Calculated properties

In4Ti5Zn2Zr [I4mm] was studied in PBEsol, where its N(E) within ~0.4 eV of EF equals 0.900 states/eV per atom, its G_VRH equals 57.11 GPa, its Hill-averaged Young's modulus equals 146.4 GPa, its highest zone-center phonon frequency of the computed cell equals 262.5 1/cm, its mixing energy relative to Zr3ZnIn2 and Ti3ZnIn2 in the P4/mmm structure equals 5.532 meV atom⁻¹ and its Voigt-Reuss-Hill Poisson ratio ν_VRH equals 0.281.
Ag4GeS8SnZn2 [P1] was studied in HISS, where its average electron effective mass equals 0.22 m0.
Within PBEsol, Br3ClCs2Hg [Immm] (+0.5% biaxial strain in the (100) plane) (remark: without LO-TO splitting) is found to have an ω_max(Γ) of 189 1/cm.
Ag2BiCs [Pmmn] (on the lattice of CsNa2Bi) was studied in PET-MAD-S 1.6 (machine-learned potential), where its highest zone-center phonon frequency of the computed cell equals 130.6 1/cm.
beta-BaHfO8P2 (+1.5% biaxial strain in the (0001) plane, other dimensions held) was studied in r2SCAN (remark: without LO-TO splitting), where its ω_max(Γ) equals 1196 1/cm.
Within LDA, Ta2PdSb3 [P-4m2] is found to have a N(E) within ~0.4 eV of EF of 0.575 states/eV per atom.
Within PBEsol, FeAu2Sb [I4/mmm] (remark: not the ground state) is found to have a C33 of 153.9 GPa, a C44 of 7.87 GPa and a maximum local spin moment of 2.797 μB.
AsAu2BBa [I4mm] was studied in optB86b-vdW, where its heat of formation equals -0.24 eV/atom.
Co2NbZr2 [Immm] was studied in PBEsol, where its N(E) within ~0.2 eV of EF equals 0.914 states/eV per atom.
Within PBEsol, Au2InAlS2Se2 [C2] is found to have a mean atomic volume of 23.8 Å^3/atom.
Within HSE06, AuCuAg [P3m1] (remark: doubtful) is found to have a ⟨vF⟩ of 12.87 10⁵ m/s.
Within r2SCAN, Au2CdS3SiTe [Cm] is found to have a calculated bandgap energy of 0.55 eV.
AuLaSe2 [Pnnm] (-4.5% biaxial strain in the (010) plane) was studied in PBEsol, where its calculated bandgap energy equals 1.07 eV.
Within HSE06, Mg2Y2Cu2AsP3 [Cm] is found to have a mean atomic volume of 19.4 Å^3/atom.
Within MACE-MPA-0 (machine-learned potential), Al6Pt5Ru [C2/m] is found to have a bulk modulus B0 of 188 GPa.
Within GAM, Al7Ru [Pmmm] is found to have a N(E) within ~0.2 eV of EF of 0.416 states/eV per atom.
Within r2SCAN, AlGa3La4 [Cm] (-1% biaxial strain in the (001) plane) is found to have a distance from Ga to its farthest first-shell neighbor of 2.618 angstrom and an εzz (z normal to the (001) plane) of 0.840 %.
GaH6Y [R-3m] was studied in HSE06 (remark: without LO-TO splitting), where its ω_max(Γ) equals 1642 1/cm.
Within r2SCAN, Mo2W [P4/nmm] is found to have a ρ(300 K) of 6.0 micro-ohm cm.
Ge4HfV4Zr3 [I4mm] was studied in PBEsol, where its minimum optical phonon frequency ω_min at the Γ point (imaginary modes negative) equals 107.0 1/cm.
Cd5HgSe4Te2 [P3m1] was studied in r2SCAN+rVV10, where its heat of formation equals -0.55 eV/atom.
Within MACE-MPA-0 (machine-learned potential), Ag2NbZr3 [P4/mmm] is found to have a mean atomic volume of 20.8 Å^3/atom.
Within PBEsol, BaMgTl2Cl6 [R-3] (remark: without LO-TO splitting) is found to have an ω_max(Γ) of 260 1/cm.
Ge2HfSb2Zr [P4mm] (on the lattice of ZrNbGe2Sb2) was studied in HSE06, where its calculated bandgap energy equals 0.00 eV.